When rhombohedral Hf₃Rh₄ (R3̄, No. 148) is calculated with r²SCAN, the mass density is 13.51 g/cm3, the energy above the lowest-energy combination of other phases is 11 meV atom⁻¹, the cohesive energy (E_coh) is 6.77 eV atom⁻¹ and the N(EF) is 0.59 per eV per atom. When CuAl2-type CuIn₂ (I4/mcm, No. 140) is calculated with r²SCAN, the mass density is 8.33 g/cm3, the energy above the lowest-energy combination of other phases is 54 meV atom⁻¹, the cohesive energy (E_coh) is 2.92 eV atom⁻¹ and the N(EF) is 0.35 per eV per atom. When orthorhombic ordered Cs₀.₅Rb₀.₅PdTe₂ (C222₁, No. 20) is calculated with r²SCAN, the mass density is 5.24 g/cm3, the energy above the lowest-energy combination of other phases is 33 meV atom⁻¹ and the cohesive energy (E_coh) is 3.07 eV atom⁻¹. When cubic LiLuTl₆ (Fm3̄m, No. 225) is calculated with r²SCAN, the mass density is 11.22 g/cm3, the energy above the lowest-energy combination of other phases is 49 meV atom⁻¹, the cohesive energy (E_coh) is 2.42 eV atom⁻¹ and the N(EF) is 0.37 per eV per atom. We ran r²SCAN on tetragonal NdIrSi₃ (I4mm, No. 107) and found that its mass density is 7.90 g/cm3, its energy above the lowest-energy combination of other phases is -39 meV atom⁻¹ and its N(EF) is 0.28 per eV per atom. We ran r²SCAN on Y3Sc3OsTe2 (P-62m) and found that its mass density is 6.34 g/cm3, its energy above the lowest-energy combination of other phases is -11 meV atom⁻¹, its cohesive energy (E_coh) is 4.99 eV atom⁻¹ and its N(EF) is 0.97 per eV per atom. When cubic ordered ZnTe₀.₂₅S₀.₇₅ (P4̄3m, No. 215) is calculated with r²SCAN, the mass density is 4.65 g/cm3, the energy above the lowest-energy combination of other phases is 55 meV atom⁻¹ and the cohesive energy (E_coh) is 2.95 eV atom⁻¹. We ran r²SCAN on MgSiAsP (I212121) and found that its mass density is 2.98 g/cm3 and its energy above the lowest-energy combination of other phases is 5 meV atom⁻¹. We ran r²SCAN on orthorhombic calcium sulfate (Ama2, No. 40) (treated as non-magnetic) and found that its mass density is 2.98 g/cm3 and its cohesive energy (E_coh) is 5.10 eV atom⁻¹. Experimentally, CaSO4 (Cmcm) has a density of 2.96 g/cm³ (anhydrous) and a cohesive energy of 2887.8 kJ/mol (298 K, standard enthalpy of atomisation). When tetragonal Co₂NiBe₅ (P4/mmm, No. 123) is calculated with PBEsol, the mass density is 5.53 g/cm3 and the N(EF) is 0.39 per eV per atom. We ran r²SCAN on orthorhombic HfMoB (Cmcm, No. 63) and found that its mass density is 11.52 g/cm3, its energy above the lowest-energy combination of other phases is 53 meV atom⁻¹, its cohesive energy (E_coh) is 6.63 eV atom⁻¹ and its N(EF) is 0.42 per eV per atom. We ran r2SCAN+rVV10 on cubic Rb₂NaBiBr₆ (Fm3̄m, No. 225) and found that its mass density is 4.09 g/cm3, its energy above the lowest-energy combination of other phases is 38 meV atom⁻¹ and its cohesive energy (E_coh) is 2.91 eV atom⁻¹. When orthorhombic CaYO(BO₃) (Pnma, No. 62) is calculated with r²SCAN, the mass density is 3.77 g/cm3, the energy above the lowest-energy combination of other phases is -8 meV atom⁻¹ and the cohesive energy (E_coh) is 6.78 eV atom⁻¹. We ran r²SCAN on monoclinic Mg₄Tl₃Ge₄ (C2/m, No. 12) and found that its mass density is 6.49 g/cm3, its energy above the lowest-energy combination of other phases is 263 meV atom⁻¹, its cohesive energy (E_coh) is 2.53 eV atom⁻¹ and its N(EF) is 0.35 per eV per atom. When tetragonal Zn₂GeSe₄ (I4̄2m, No. 121) is calculated with r2SCAN+rVV10, the mass density is 5.14 g/cm3, the energy above the lowest-energy combination of other phases is 4 meV atom⁻¹ and the cohesive energy (E_coh) is 3.20 eV atom⁻¹. We ran rev-vdW-DF2 on rhombohedral NaCa₃F₆ (R3̄m, No. 166) and found that its mass density is 2.64 g/cm3, its energy above the lowest-energy combination of other phases is 62 meV atom⁻¹ and its N(EF) is 0.06 per eV per atom. We ran r2SCAN+rVV10 on monoclinic ordered In₀.₅Al₀.₅Cl₃ (C2, No. 5) and found that its mass density is 3.04 g/cm3, its energy above the lowest-energy combination of other phases is 9 meV atom⁻¹ and its cohesive energy (E_coh) is 3.41 eV atom⁻¹. We ran r2SCAN+rVV10 on Sr2AtIF2 (P4mm) and found that its mass density is 5.58 g/cm3 and its energy above the lowest-energy combination of other phases is 1 meV atom⁻¹. When NbAs2S2 (R-3m) is calculated with r2SCAN+D3, the mass density is 4.85 g/cm3, the energy above the lowest-energy combination of other phases is 40 meV atom⁻¹ and the N(EF) is 0.49 per eV per atom. When tetragonal AcAsTe₃S (P4/nmm, No. 129) is calculated with r2SCAN+rVV10, the mass density is 6.86 g/cm3, the cohesive energy (E_coh) is 3.89 eV atom⁻¹ and the N(EF) is 0.204 per eV per atom. We ran r²SCAN on BaInSn (P-6m2) and found that its mass density is 5.81 g/cm3, its energy above the lowest-energy combination of other phases is 11 meV atom⁻¹, its cohesive energy (E_coh) is 3.26 eV atom⁻¹ and its N(EF) is 0.38 per eV per atom. We ran r²SCAN on δ′-LiAl₃ (Pm3̄m, No. 221) and found that its mass density is 2.28 g/cm3, its cohesive energy (E_coh) is 3.17 eV atom⁻¹ and its N(EF) is 0.302 per eV per atom. When cubic CuZr₂Te₄ (Fd3̄m, No. 227) is calculated with r²SCAN, the mass density is 6.26 g/cm3, the energy above the lowest-energy combination of other phases is 67 meV atom⁻¹, the cohesive energy (E_coh) is 4.33 eV atom⁻¹ and the N(EF) is 0.56 per eV per atom. We ran r2SCAN+rVV10 on rhombohedral KZn(BH₄)₃ (R3, No. 146) and found that its mass density is 1.34 g/cm3, its energy above the lowest-energy combination of other phases is 21 meV atom⁻¹ and its cohesive energy (E_coh) is 3.11 eV atom⁻¹. We ran r²SCAN on K2SrSb2O7 (C2/c) and found that its mass density is 4.24 g/cm3 and its cohesive energy (E_coh) is 4.28 eV atom⁻¹. When orthorhombic CuBe₄As₃ (Ibca, No. 73) is calculated with r²SCAN, the mass density is 4.60 g/cm3, the energy above the lowest-energy combination of other phases is 83 meV atom⁻¹ and the cohesive energy (E_coh) is 3.57 eV atom⁻¹. When ZrPtP (P-6m2) is calculated with PBEsol, the mass density is 10.59 g/cm3 and the N(EF) is 0.57 per eV per atom. We ran r²SCAN on tetragonal Li₉Y (P4/nmm, No. 129) and found that its mass density is 1.13 g/cm3, its energy above the lowest-energy combination of other phases is 17 meV atom⁻¹, its cohesive energy (E_coh) is 1.82 eV atom⁻¹ and its N(EF) is 0.53 per eV per atom. We ran r2SCAN+rVV10 on tetragonal lanthanum ditelluride (P4/nmm, No. 129) and found that its mass density is 6.86 g/cm3, its energy above the lowest-energy combination of other phases is -7 meV atom⁻¹, its cohesive energy (E_coh) is 4.72 eV atom⁻¹ and its N(EF) is 0.19 per eV per atom. When it is measured, the density is 6.82 g/cm³ (Fe2As structure). When pyrite-type SiP2 (Pa-3) is calculated with HSE06, the mass density is 3.24 g/cm3. When monoclinic ordered Ta₀.₅Nb₀.₅TeI (C2/m, No. 12) is calculated with r2SCAN+rVV10, the mass density is 7.46 g/cm3, the energy above the lowest-energy combination of other phases is 23 meV atom⁻¹, the cohesive energy (E_coh) is 4.38 eV atom⁻¹ and the N(EF) is 0.28 per eV per atom. We ran optB86b-vdW on NO2Cl (Cmcm) and found that its mass density is 1.66 g/cm3.